Compound & Symmetry & Theory & Electronic density of states near the Fermi level (within about 0.2 eV) [states/eV per atom] & G_VRH [GPa] & E_VRH [GPa] & Elastic stiffness coefficient c11 [GPa] & Elastic stiffness coefficient c12 [GPa] & Elastic stiffness coefficient c13 [GPa] \\
\hline
Cd2HgO3 & R-3m, #166 & PBEsol & 0.141 & 12.35 & 35.72 & 131.5 & 75.92 & 94.13 \\